Computed values

- Na2AcPuTe4 (P2/m): r2SCAN+rVV10 shifted to the HSE06 gap n(0) 2.46, optical permittivity ε_opt 6.06, real refractive index (589 nm) 2.73, birefringence Δn at long wavelengths 0.176, birefringence Δn at 589 nm 0.258, direct optical absorption onset E_onset at 1 μm⁻¹ 2.05 eV
- orthorhombic bismuth trifluoride: r2SCAN meta-GGA 44 component of the elastic stiffness tensor in Voigt notation 36.8 GPa, 55 component of the elastic stiffness tensor in Voigt notation 65.9 GPa, 66 component of the elastic stiffness tensor in Voigt notation 36.7 GPa
- Ta2NbFe9 (R-3m): r2SCAN meta-GGA average Bader charge of Ta 0.97 e, average Bader charge of Nb 1.13 e, average Bader charge of Fe -0.34 e
- Ba2SrAs2 (P21/c): r2SCAN+rVV10 electric field gradient V_zz at Sr 4.80 ×10²¹ V/m², EFG asymmetry parameter η at the Sr site 0.53, size of the Sr NMR quadrupolar coupling C_Q 35.4 MHz, highest Sr NQR frequency 5.77 MHz
- Ag5Au4In (C2/m): r2SCAN meta-GGA Ag 4d orbital occupancy per atom 9.9, centroid of the occupied Ag 4d PDOS (E_F = 0) -4.77 eV, Au 5d orbital occupancy per atom 9.8, centroid of the occupied Au 5d PDOS (E_F = 0) -4.48 eV, In 5s orbital occupancy per atom 1.4, centroid of the occupied In 5s PDOS (E_F = 0) -6.11 eV
- CaIrZnGa (#12): r2SCAN meta-GGA CIELAB lightness L* 75, a* value 4, yellowness (b*) 1, CIELAB chroma 4
- Sr3CuPtO6 (C2/c): r2SCAN meta-GGA bulk modulus B 108 GPa
- Ni₆Pd₂Pt (#136): r2SCAN meta-GGA D(E_F) 0.86 per eV per atom
- Rb₃NbSe₄ (#217): r2SCAN+rVV10 computed electronic band gap 2.09 eV
- SrCa₃Mg (#221): r2SCAN meta-GGA Sr 4d projected DOS at the Fermi level (states/eV per Sr atom) 1.18, Ca 3d projected DOS at the Fermi level (states/eV per Ca atom) 0.70
- K₄PtP₂S₈ (#2): HSE06 hybrid DFT computed electronic band gap 3.21 eV
- MnGa2Br4Cl4 (C2/m): r2SCAN+U+rVV10 shifted to the HSE06 gap n(0) 1.82, optical permittivity ε_opt 3.33, real refractive index (589 nm) 1.86, birefringence Δn at long wavelengths 0.061, birefringence Δn at 589 nm 0.066, Abbe number 33
- MnTi₄S₈ (#12): r2SCAN meta-GGA 11 component of the elastic stiffness tensor in Voigt notation 72.7 GPa, 12 component of the elastic stiffness tensor in Voigt notation 22.5 GPa, 13 component of the elastic stiffness tensor in Voigt notation 34.0 GPa, 22 component of the elastic stiffness tensor in Voigt notation 150 GPa, 23 component of the elastic stiffness tensor in Voigt notation 28.6 GPa, 33 component of the elastic stiffness tensor in Voigt notation 127 GPa
- Ba4Se3S (Pmmm): r2SCAN+rVV10 E_form -2.40 eV per atom
- MgTi₈S₁₆ (#164): r2SCAN+rVV10 (remark: metallic, and in good metals electrons carry most of the heat) Pugh's ductility index (B/G) 1.46, v_l 5.43 km/s, S-wave velocity V_S 3.25 km/s, mean sound speed 3.60 km/s, Debye temperature θ_D 401 K, glass limit of κ_lat 0.93 W/m-K
- GaNbO4 (P2/c): r2SCAN meta-GGA bandgap pressure coefficient α_P 15.6 meV/GPa, computed hydrostatic deformation potential of the gap (dE_g/dlnV) -3.30 eV, computed a_V (lowest direct gap) -3.08 eV, modulus of hydrostatic compression 211 GPa